At the DFT (LDA) level, a bilayer of GaSe-type Ga2SSe (Se-Ga-Ga-S from the bottom) on ZrS2 in AbC BaaB stacking (sites lettered from the bottom, anions in capitals, strained to a common lattice) (remark: not checked against measurements) shows an E_v vs. top-surface vacuum level of -6.200 eV and a conduction-band minimum (CBM) measured from the upper-surface vacuum level of -5.763 eV.
At the DFT-HSE06 level, La on Hf's site next to W on Hf's site in HfZrO4 (space group Pc) (polar orthorhombic phase, Hf and Zr in alternate (001) planes, charge -2, spin 3/2, about C1 symmetry, nucleus: O with 1 W at 2.08 Å, 2 Zr at 2.10 to 2.14 Å and 1 La at 2.29 Å, 2.08 Å from the atom with the most spin) shows a ¹⁷O A_iso of 1.17 MHz, an axial component of the ¹⁷O hyperfine tensor, (A∥ − A_iso)/2 of 1.57 MHz, a ¹⁷O quadrupole coupling constant of 2.44 MHz, an asymmetry parameter η of 0.42, a spin density integrated over the atom's Voronoi cell of 0.088 electrons and a net s-electron spin within the atom's projector augmented-wave sphere of -0.001 electrons.
At the r2SCAN+rVV10 level, the band of the twist of CH2 bonded to C and Si (mixed with the rock of CH3 bonded to C; one mode per cell) at the reacting site after the step N-H* + Si(nPr)(OMe)3 → N-Si(nPr)(OMe)2* + MeOH on β-phase Si3N4 (0001) surface with areal densities of 6.0 NH2/nm² and 6.0 NH/nm² (A_cell = 1.5 nm²) (remark: not checked against measurements; the product may have lower forms) shows an infrared band strength per cell for out-of-plane polarisation of 13 km/mol.
At the PBEsol + Landauer transport level, the zinc-containing Σ = 3 (112)[1-10] symmetrical tilt boundary in face-centred cubic Rh (substitutional solute on the Rh site, 1.41 atoms nm⁻²) (remark: the same calculation in r2SCAN missed its lab check on pure metals' clean boundaries; may not be converged) shows an increase in resistance-area product over the clean boundary of 0.050 fΩ m², a specific resistance of 0.436 fΩ m², a ⟨R⟩, average electron reflection probability of 50.0 % and a Landauer conductance per unit area of 1.147 ×10¹⁵ S/m².
According to DFT-r2SCAN, F in an interstitial position in trigonal Nb2N (space group P-31m, trigonal) (most stable position, F coordination: 4 Nb + 3 N) has a QTAIM atomic charge q(F) of -0.83 e and a Bader atomic volume of fluorine of 7.8 Å^3.
According to HSE06 (partly with r2SCAN force constants) + T-matrix, Si-site Hf in 4H-SiC (space group P6_3mc, hexagonal) (polytype 4H, cubic (k) Si lattice site, charge state 0) (remark: not checked against measurements; from a small supercell, whose images affect the defect strongly) has a frequency of the lowest phonon-scattering resonance, sharp or broad, determined from scattering phase shifts of 3.2 THz.
At the DFT-HSE06 level, a N antisite on the B site paired with a B-site vacancy in h-BN (at the measured lattice, charge 0, spin 1/2, about Cs symmetry, nucleus: N with 3 B at 1.44 to 1.49 Å, 2.46 Å from the atom with the most spin) shows a ¹⁴N A-tensor eigenvalue of smallest magnitude of 7.85 MHz, a principal component of A(¹⁴N) with the second-largest magnitude of 7.86 MHz, a largest-magnitude principal component of the nitrogen-14 hyperfine interaction of 12.3 MHz and a part of the ¹⁴N hyperfine constant a_iso due to core-electron spin polarization of -1.18 MHz.
According to DFT-HSE06, Zn on Hf's site near the interface of amorphous HfO2 on amorphous In3GaZn2O8 (5.4 Å into the amorphous HfO2 from interface 1, at a site bonded to 6 O) (remark: one site in one model) has a net spin moment, q = 0 of 0.00 Bohr magnetons, a closest-neighbor bond length of the Zn atom, to O, charge state 0 of 1.988 Å and an IAO charge of the Zn atom, charge state 0 of 1.53 e.
At the RPBE at r2SCAN's lattice level, O-site F paired with Si-site P in tetragonal HfSiO4 (space group I4_1/amd, tetragonal) (charge -4, C1 symmetry, local vibrational mode: the 2nd highest of 3, mostly of atoms other than the defect's P and F, in a phonon gap) (remark: its lab check passed, but had no case like this; may lie within the host's longitudinal optical band) shows a wave number within the harmonic approximation of 695 1/cm.
According to rev-vdW-DF2//r2SCAN+rVV10, initially bare Ru(10-10), after adsorbing 1.1 I per nm² (0.92 nm² cell) (remark: r2SCAN+rVV10 missed its lab check on level shifts; r2SCAN+rVV10's magnetism here may be an artefact) has a work function of 4.94 eV and a work-function difference, modified minus unmodified surface of -0.07 eV.
At the r2SCAN ΔSCF on r2SCAN+rVV10 geometries level, a surface Hf atom (bonded to 4 O and 2 F, and to Cl of the adsorbate; 3.3 Å below the adsorbate-free surface's top heavy atom) beside reacted SiCl4 (split into Cl3Si (on O) and Cl (on Hf)) on amorphous HfO2 with 6.7 F per nm² (coverage 0.84 per nm²) (remark: its lab check passed, but had no case like this; one small patch, and a learned potential made the glass; the surface is metastable, as it has a lower form; other products may be lower; less sure for a transition metal in a compound) shows a Hf 4f7/2 CLS relative to the substrate component of 0.61 eV, an initial-state part of BE(Hf 4f7/2) − BE(substrate Hf 4f7/2) of 0.50 eV and a final-state term of ΔE_B(Hf 4f7/2) relative to the substrate peak of 0.11 eV.
At the rev-vdW-DF2//r2SCAN+rVV10 level, the removal of one surface atom as C(g) on diamond(100)-(2×1), with one H on each dimer atom, after adsorbing 15.8 O per nm² (A = 1.01 nm² per surface cell) (remark: not checked against measurements; an upper bound) shows a minimum removal energy over the sites sampled, any ligands coming from the surface of 9.69 eV.
At the HSE06 on r2SCAN+rVV10 geometries level, a 4-layer stack of GaS in AbbA BccB CaaC BccB stacking (sites lettered from the bottom, anions in capitals) (remark: not checked against measurements) shows a share of the CBM partial charge density in layer 1 from the bottom of 16 %, a share of the CBM partial charge density in layer 2 from the bottom of 39 %, a share of the CBM partial charge density in layer 3 from the bottom of 40 % and a share of the CBM partial charge density in layer 4 from the bottom of 5 %.
At the DFT-r2SCAN level, diffusion of O along the Σ9 (114)[1-10] symmetric tilt grain boundary of fcc Ir (remark: this method missed its lab check) shows an activation energy for diffusion along [1-10] (including any defect formation energy) of 0.83 eV, an activation energy for diffusion along [22-1] (including any defect formation energy) of 2.95 eV, an activation energy in the easiest direction minus the bulk value of -2.04 eV and a difference between grain-boundary and bulk activation energies plus segregation energy (lowest-barrier direction) of -3.56 eV.
According to rev-vdW-DF2, an ordered monolayer of the carboxylic acid C12H25NO2 (R-COOH → RCOO* + ½ H2, R = 11-aminoundecyl) on clean Mo(110) (Γ = 3.58 molecules nm⁻², 1/cell) (remark: a carboxylate has bent over, and binds through its carbon too) has a number of gauche defects in the chains of 0 per cell, an average number of bonds anchoring the adsorbate to the surface of 6 per molecule, a mean bonding distance between oxygen in the molecule and molybdenum in the surface of 2.17 Å and a mean bonding distance between carbon in the molecule and molybdenum in the surface of 2.40 Å.
According to r2SCAN+rVV10 on rescaled r2SCAN geometries, C in an interstitial position in hexagonal TaB2 (space group P6/mmm, hexagonal) (lowest-energy site, diamond reference for C) (remark: not checked against measurements; the real crystal is probably full of vacancies, unlike this ideal one) has an energy of solution ΔE_sol (ZPE not included) of 5.68 eV.